First-principles data

compound, space group, functional, compression modulus [GPa]
Sn₃Si₂, #160, MACE-MPA-0 (machine-learned potential), 56